At the DFT-r2SCAN level, monoclinic Sr5GeAs2 (C2/c, no. 15) shows an energy of formation of -1.08 eV/atom.
According to r²SCAN+U, triclinic Gd2Ni2O5 (gadolinium nickel oxide) (P-1, no. 2) has an energy of formation of -2.56 eV/atom.